First-principles data

Formula, Symmetry, Functional, Remark, Formation energy from the elements [eV/atom]
ordered RuGe0.5Si0.5, Pmc21, WC, doubtful: it includes the strain energy of another functional's geometry, -0.37